Task: estimate the r2SCAN+DMFT at 600 K with a fixed double counting result for TiVFe₄Si₂ (P4/mmm, #123) (double counting: fixed, bands: r2scan, kelvin: 600) (remark: with mostly assumed scattering).
Answer: paramagnet's electronic thermal conductivity at 600 K by DMFT 6.7 W/(m K)

Task: estimate the r2SCAN+DMFT at 600 K with a fixed double counting result for FeCoGe4 (Cmmm) (remark: with mostly assumed scattering).
Answer: paramagnet's electronic thermal conductivity at 600 K by DMFT 8.2 W/(m K)